Computed values

formula & space group & case & theory & remark & total energy minus that of the C2 configuration in which 67% of pairs are unlike [meV per atom] \\
\hline
monoclinic SnGe2O6 & #5 & C2 configuration, 33% heteroatomic pairs & DFT (PBEsol) & doubtful: it includes the strain energy of another functional's geometry & 7.613 \\
SeS2 & C2 & P1 order with 33% unlike pairs & r²SCAN+rVV10+SOC & doubtful: it includes the strain energy of another functional's geometry & -10.46 \\
triclinic GeSiS2Se2 & #1 & P1 configuration, 58% heteroatomic pairs & PBE+D3 & doubtful: it includes the strain energy of another functional's geometry & 0.828 \\
HfZrS2Se2 & P1 & P1 order with 50% unlike pairs & DFT (PBEsol) & - & -0.016 \\